DFT results

hydrogen interstitial (H_i) in amorphous Sn-Zn oxide with Sn:Zn = 1:2, averaged over samples
functional: HISS + transition-state theory with r2SCAN prefactors
remark: a learned potential made the glass; the activation energy is too high, to judge by measurements on In-Ga-Zn oxides
common logarithm of the defect's diffusion coefficient in cm² s⁻¹, charge state +1, 100 °C: -18.3
common logarithm of the defect's diffusion coefficient in cm² s⁻¹, charge state +1, 200 °C: -14.7
common logarithm of the defect's diffusion coefficient in cm² s⁻¹, charge state +1, 300 °C: -12.4
common logarithm of the defect's diffusion coefficient in cm² s⁻¹, charge state +1, 400 °C: -10.7